Simulation summary

Fe substituting for Ga in In3GaP4 (Amm2) (1 in 4) was studied in PBEsol, where its energy of substitution equals 1.8 eV. Zr substituting for Pb (site 2 of 2) in LiBiPb2O6 (R3) (1 in 6) was studied in rev-vdW-DF2, where its calculated largest energy gap near the Fermi level equals 1.080 eV and its calculated highest occupied to lowest unoccupied eigenvalue gap equals 1.080 eV. CuBiOTe(100) surface (P4/nmm, tetragonal) (film 6.0 angstroms in thickness) was studied in r2SCAN (remark: doubtful), where its density of states within about 0.2 eV of the Fermi energy equals 0.144 states/eV per atom. A sheet of Ge₂SSe (Pmc2₁, orthorhombic) (2 monolayers) was studied in rev-vdW-DF2, where its cleaving energy equals 0.5 J/m². Within PBEsol, the (100) surface of D022 VPd3 (I4/mmm) (3.8 Å film) is found to have a WF of 5.0 eV. Within PET-OMAD-S (machine-learned potential), Zn₂Cd₂TeSe₂S (P2, monoclinic) is found to have a formation energy per atom of -0.6 eV per atom. Within PBEsol, Sc₃AlIn₂N₆ (Cm, monoclinic) (remark: doubtful) is found to have a hole effective mass m_h* harmonically averaged over directions of 0.624 m_e. Within PBEsol, rock-salt indium phosphide (Fm3̄m, cubic) is found to have a density of states within about 0.2 eV of the Fermi energy of 0.550 states/eV per atom and an average band velocity magnitude at E_F of 7.348 10⁵ m/s.